First-principles data

At the r2SCAN+D3(BJ) level, SnRb2TeO6 [#146] (remark: doubtful: it includes the strain energy of another functional's geometry) shows an energy of formation of -1.69 eV/atom.

According to MS-B86bl, Pt2FeNb [#123] has an energy of formation of -0.55 eV/atom.

According to GGA-PBEsol, CdZnMgSe3 [#4] has an energy of formation of -0.81 eV/atom.

According to LAK, Ga4CuAu [#123] has an energy of formation of -0.12 eV/atom.

At the r²SCAN level, Ga2In2SbN5 [#160] shows an energy of formation of 0.03 eV/atom.

According to r²SCAN, InNi2Ag [#194] has an energy of formation of 0.10 eV/atom.

According to SG4, PbSn5Se6 [C2/m] has an energy of formation of -0.47 eV/atom.

According to r²SCAN, Sn2Pt5 [#123] has an energy of formation of -0.39 eV/atom.

At the r²SCAN level, PbZnTe2 [P-4m2] shows an energy of formation of -0.37 eV/atom.

At the r2SCAN+D3(BJ) level, TaCaNO2 [#140] shows an energy of formation of -2.68 eV/atom.

At the r2SCAN+SOC level, W5TiTa4 [#123] shows an energy of formation of -0.04 eV/atom.

According to SCAN, NbAlO4 [#65] has an energy of formation of -3.12 eV/atom.